DFT results

rhombohedral BaAl2ZrO6 (No. 155) (at 3 gigapascals) was studied in GGA-PBEsol, where its m_e* equals 1.71 m0.